Calculated properties

With DFT-r2SCAN, we obtain for the 193Ir Mössbauer parameters of Sc4Ir2Al (R-3m) an Ir isomer shift δ (vs. Ir metal) of 2.17 mm/s.